mBEEF gives the (10-10) surface plane of NbPdSi (P-62m) (d_slab = 14.8 Å) a computed band gap of 0.00 eV. N12 gives neutral Ag(Au) (next to 6 Ag, 4 Au and 2 Ge) in Au6Ag5Ge (Immm) (simulation box of 36 atoms) a density of electronic states g(E) within roughly 0.4 eV on either side of the Fermi level of 0.299 states/eV per atom.